Computed values

| formula | case | method | remark | lattice thermal conductivity along the b axis at 300 K (BTE, r2SCAN+U) with the atomic mass of one element modified [W m-1 K-1] | κL along c at 300 K (r2SCAN+U BTE, modified mass for one element) [W m-1 K-1] |
|---|---|---|---|---|---|
| tetragonal spinel CoMn2O4 | temperature: 300, mass of: Mn, mass: 300.0 | Boltzmann equation in r2SCAN+U, with Mn's mass set to 300 | without scattering by spins | 21.49 | 11.95 |